Relaxed structures from a DFT study of a (101) superlattice of rutile TiO2 and HfO2; 1 and 3 cation planes in turn, stress-free

They can include metastable forms, forms that only their symmetry keeps from distorting, and reference structures, such as a clean host or a free molecule. Many lattices were held, and may come from another functional. Learned potentials proposed many of the starting structures, and made any amorphous part.

A crystal, started in the rutile structure (Hf3TiO8), loosely relaxed in PBEsol with the lattice free:
{"group": "P2_1", "cell": {"a": 5.725, "b": 4.789, "c": 10.562, "beta": 96.71}, "sites": [["Hf", "2a", 0.0023, 0.0017, 0.7577], ["Hf", "2a", 0.2502, 0.999, 0.4999], ["Hf", "2a", 0.498, 0.9976, 0.2417], ["O", "2a", 0.0056, 0.2035, 0.9322], ["O", "2a", 0.0244, 0.3071, 0.4208], ["O", "2a", 0.2208, 0.6816, 0.8353], ["O", "2a", 0.227, 0.8051, 0.3226], ["O", "2a", 0.274, 0.1918, 0.6782], ["O", "2a", 0.2786, 0.3148, 0.1643], ["O", "2a", 0.4759, 0.6906, 0.5796], ["O", "2a", 0.485, 0.7921, 0.0675], ["Ti", "2a", 0.2515, 0.5288, 0.0063]]}

A crystal, started in the rutile structure (Hf3TiO8), relaxed in PBEsol with the lattice free:
{"group": "Pc", "cell": {"a": 10.564, "b": 4.784, "c": 5.735, "beta": 96.69}, "sites": [["Hf", "2a", 0.2465, 0.2479, 0.2472], ["Hf", "2a", 0.5044, 0.2502, 0], ["Hf", "2a", 0.7621, 0.2515, 0.7509], ["O", "2a", 0.0706, 0.0488, 0.2421], ["O", "2a", 0.1682, 0.4336, 0.5281], ["O", "2a", 0.3264, 0.0568, 0.9761], ["O", "2a", 0.4246, 0.4423, 0.2739], ["O", "2a", 0.5834, 0.0575, 0.7266], ["O", "2a", 0.6818, 0.4443, 0.0222], ["O", "2a", 0.8393, 0.065, 0.4721], ["O", "2a", 0.935, 0.4593, 0.7647], ["Ti", "2a", 0.0016, 0.2566, 0.4702]]}

A crystal, started in the rutile structure (Hf3TiO8), relaxed in r2SCAN+rVV10 with the lattice free:
{"group": "Pc", "cell": {"a": 10.577, "b": 4.775, "c": 5.727, "beta": 96.89}, "sites": [["Hf", "2a", 0.2464, 0.2477, 0.2464], ["Hf", "2a", 0.5043, 0.2502, 0.9997], ["Hf", "2a", 0.7621, 0.252, 0.7515], ["O", "2a", 0.0706, 0.0474, 0.2414], ["O", "2a", 0.1685, 0.433, 0.5279], ["O", "2a", 0.3263, 0.0571, 0.9752], ["O", "2a", 0.4246, 0.4418, 0.2739], ["O", "2a", 0.5834, 0.0579, 0.726], ["O", "2a", 0.6818, 0.444, 0.0227], ["O", "2a", 0.8391, 0.0653, 0.4722], ["O", "2a", 0.9351, 0.4598, 0.7649], ["Ti", "2a", 0.0018, 0.2552, 0.4725]]}

A crystal, started in the rutile structure (Hf3TiO8), relaxed in LDA with the lattice free:
{"group": "Pc", "cell": {"a": 10.494, "b": 4.747, "c": 5.684, "beta": 96.83}, "sites": [["Hf", "2a", 0.2457, 0.2469, 0.2451], ["Hf", "2a", 0.5042, 0.2503, 0.9997], ["Hf", "2a", 0.7626, 0.2525, 0.7522], ["O", "2a", 0.0699, 0.0457, 0.2413], ["O", "2a", 0.1683, 0.4322, 0.528], ["O", "2a", 0.3261, 0.0573, 0.9742], ["O", "2a", 0.4243, 0.4408, 0.2745], ["O", "2a", 0.5836, 0.0587, 0.7254], ["O", "2a", 0.6819, 0.4439, 0.0233], ["O", "2a", 0.8393, 0.0659, 0.4718], ["O", "2a", 0.936, 0.4597, 0.7635], ["Ti", "2a", 0.002, 0.2548, 0.4752]]}
